Within transition-state theory on HSE06-D3(BJ)//r²SCAN+rVV10 with a ωB97M-V cluster correction, the reaction O-WF5* + AlMe3 → O-WMeF4* + AlMe2F (ligand swap with a co-reactant; following O-H* + WF6 → O-WF5* + HF; the grafted W is bonded to one O of the surface) on α-cristobalite SiO2(101) with 4.9 single silanols per nm² (1.63 nm² cell) (remark: not checked against measurements; a higher saddle may lie on the way; a lower path may exist) is found to have a common logarithm of the barrier-crossing frequency per free site, in s⁻¹, from the gas at 1 Torr and 200 °C of -1.8, a common logarithm of the barrier-crossing frequency per free site, in s⁻¹, from the gas at 1 Torr and 300 °C of -1.7, a common logarithm of the barrier-crossing frequency per free site, in s⁻¹, from the gas at 1 Torr and 400 °C of -1.6, a log₁₀ of the first-order rate constant for reaction from the adsorbed state, in s⁻¹, at 100 °C of -2.4, a log₁₀ of the first-order rate constant for reaction from the adsorbed state, in s⁻¹, at 200 °C of 0.6 and a log₁₀ of the first-order rate constant for reaction from the adsorbed state, in s⁻¹, at 300 °C of 2.5.